Q: What does LAK on r2SCAN geometries give for the 4H polytype of SiC (P6₃mc) with zinc substituted for 2.78% of its carbon atoms (1.3×10²¹ dopants per cm³) (ordered neutral h-site dopants, 4 Si neighbors, undoped-host lattice (r2SCAN), site sym. 3m, w/o SOC) (remark: not checked against measurements; another form is close in energy, and other methods may prefer it)?
A: The calculated mean energy of the second-lowest minority-spin Zn p level in the gap (above the valence band edge) is 2.41 eV, the calculated bottom of the second-lowest minority-spin Zn p level in the gap (above the valence band edge) is 1.87 eV, the calculated top of the second-lowest minority-spin Zn p level in the gap (above the valence band edge) is 2.92 eV, the filling of the second-lowest minority-spin Zn p level in the gap is 1.0 % and the share on Zn of the second-lowest minority-spin Zn p level in the gap is 29 %.